- Li3VO4 in Pmn2_1: DFT-r2SCAN bulk over shear modulus 1.92, longitudinal sound speed 6.62 km/s, transverse sound speed 3.67 km/s, mean sound speed 4.09 km/s, Debye temperature 556 K, minimum lattice thermal conductivity 1.6 W/(m K)
- C8H10N4 in P2_1/c: r2SCAN+rVV10 mean electron effective mass 2.70 electron masses